Calculated properties

According to ωB97M-V//ωB97X-D3(BJ), gaseous BrF5 (name: bromine pentafluoride) (remark: not checked against measurements; unsure, as CCSD(T) disagrees) has a first VDE of the corresponding monoanion of 5.78 eV.
At the CCSD(T)//ωB97X-D3(BJ) level, gaseous CClBr3 (name: tribromochloromethane) (remark: not checked against measurements; spin-contaminated) shows a first VDE of the corresponding monoanion of 2.78 eV.